Simulation summary

SevenNet-0 (machine-learned potential) predicts that In₂SnSTe₂ in No. 156 (remark: without LO-TO splitting) has a highest optical phonon frequency at Γ of 153 cm⁻¹.
HSE predicts that CaLaPt₂Zn₂ in No. 164 (in the unit cell of SrLaPt₂Zn₂) (remark: without LO-TO splitting) has a highest optical phonon frequency at Γ of 184 cm⁻¹.
GGA-PBEsol gives RhNi7 in Fm-3m (remark: without LO-TO splitting) a highest optical phonon frequency at Γ of 314 cm⁻¹.
r²SCAN gives CaCdZn₂S₄ in No. 38 (-1.5% strain applied along the [100] axis) (remark: without LO-TO splitting) a highest optical phonon frequency at Γ of 327 cm⁻¹.